Within DFT-r2SCAN, SrCaRuCuZn6 [Cm] (remark: doubtful: the cell and its end members may not have kept one structure) is found to have an energy of mixing from Sr2RuCuZn6 and Ca2RuCuZn6 in the C2/m structure of 1.763 meV/atom.